1. interstitial H near the interface of GeO2 on Ge(110), 0.9 Å into the amorphous GeO2 from interface 2, bonded to 1 O at charge +1, bonded to 1 O at charge -1: HSE06 (remark: one site in one model; shallow levels aren't counted; includes a wider rearrangement of the stack; the H stays a proton, with its electrons on the stack's own atoms) preferred charge state for a Fermi level at the Ge valence-band edge 1 e, equilibrium charge state at E_F = E_C in Ge -1 e
2. H_i close to the Ge(001)–SiO2 boundary, bonded to 2 Ge (charge +1) or 1 Ge (charge -1), 7.2 Å into Ge from interface 2: HSE06 (remark: one site in one model; shallow levels aren't counted) preferred charge state for a Fermi level at the Ge valence-band edge 1 e, equilibrium charge state at E_F = E_C in Ge -1 e